First-principles data

Q: What does rev-vdW-DF2//r2SCAN+rVV10 give for NO on bare beta-Si3N4(0001) (molecularly adsorbed at 0.67 per nm²) (remark: not checked against measurements; the surface is metastable, as it has a lower form)?
A: The electronic adsorption energy ΔE_ads, exothermic negative is -2.12 eV.

Q: What does rev-vdW-DF2 give for SiH3CH3 adsorbed on Si-terminated tetragonal MoSi2(112) precovered with 6.5 CH3 per nm² (1.24 nm² cell) (remark: this method missed its lab check on clean surfaces; the surface itself rearranges; the layer rearranges into a lower form than its reference; may include a further rebuilding of the surface)?
A: The adsorbate binding energy (negative = attractive) is -0.24 eV and the adsorption energy relative to that on the clean surface (positive = destabilized) is 0.08 eV.

Task: estimate the rev-vdW-DF2 result for SiH2Cl2/RhSi(011) (MnP-type, b < a < c setting, Si-terminated) with 17.7 F/nm² preadsorbed (surface cell area 1.58 nm²) (remark: this method missed its lab check on clean surfaces; the surface itself rearranges; the layer rearranges into a lower form than its reference; an adsorbed state may be short-lived; the layer has a lower arrangement that the search missed; may include a further rebuilding of the surface).
Answer: adsorbate binding energy (negative = attractive) -0.31 eV and adsorption energy relative to that on the clean surface (positive = destabilized) 0.16 eV

Task: estimate the RPBE//rev-vdW-DF2 result for NO on the Al-terminated (100) surface of NiAl (remark: the same calculation in rev-vdW-DF2 missed its lab check).
Answer: adsorbate binding energy (negative = attractive) -3.18 eV and formation energy w.r.t. NH3(g) + H2O(g) + H2(g) 0.92 eV

Task: estimate the r2SCAN+rVV10 result for Zr(NMe2)4 adsorbed on a free monolayer of h-BN (molecularly adsorbed at 0.74 per nm²) (remark: not checked against measurements).
Answer: electronic adsorption energy ΔE_ads, exothermic negative -0.70 eV

Q: What does optB88-vdW//rev-vdW-DF2 give for H2O adsorbed on Ru(10-15) precovered with 2.4 Me-amd per nm² (1.69 nm² cell, Me-amd: N,N'-dimethylacetamidinate) (remark: the same calculation in rev-vdW-DF2 missed its lab check on clean surfaces)?
A: The adsorbate binding energy (negative = attractive) is -0.65 eV.

Task: estimate the ωB97M-V//r2SCAN+rVV10 result for Hf(NMe2)4 adsorbed on diamond(111), with one H on each top C atom (molecularly adsorbed at 1.14 per nm²) (remark: not checked against measurements).
Answer: electronic adsorption energy ΔE_ads, exothermic negative -0.90 eV

Task: estimate the ωB97M-V//r2SCAN+rVV10 result for Zr(NMe2)4 adsorbed on bare GaN(10-10) (molecularly adsorbed at 0.55 per nm²) (remark: not checked against measurements; partly dissociated, with a bond stretched by over 18%).
Answer: electronic adsorption energy ΔE_ads, exothermic negative -5.26 eV

Task: estimate the r2SCAN+rVV10 result for EtOH adsorbed on bare 4H-SiC(11-20) (molecularly adsorbed at 0.93 per nm²) (remark: this method missed its lab check; at best metastable, as a reacted form is lower in r2SCAN+rVV10).
Answer: electronic adsorption energy ΔE_ads, exothermic negative -1.85 eV

Q: What does rev-vdW-DF2 give for SiH2I2 on δ-Ni2Si(100) in the b < a < c setting, Ni-terminated, precovered with Si (13.4 nm⁻²) (surface cell area 1.05 nm²) (remark: this method missed its lab check on clean surfaces)?
A: The adsorbate binding energy (negative = attractive) is -0.63 eV.

Q: What does HSE06-D3//r2SCAN+rVV10 give for NF3 on 1 ML Cl-capped Si(111) (one Cl atop each top Si) (molecularly adsorbed at 0.87 per nm²) (remark: not checked against measurements)?
A: The electronic adsorption energy ΔE_ads, exothermic negative is -0.09 eV.

Q: What does optB88-vdW//rev-vdW-DF2 give for CH3* on Rh(211) at an EtCp precoverage of 1.7 nm⁻² (surface cell area 1.78 nm²) (remark: the same calculation in rev-vdW-DF2 missed its lab check on clean surfaces)?
A: The adsorbate binding energy (negative = attractive) is -2.32 eV.